LDA run on VNiP (space group Pnma) finished: net magnetic moment = 0.00 μB per atom
r2SCAN+rVV10 run on Ho₅InTe₄ (space group I4/m) finished: volume = 28.7 Å³ per atom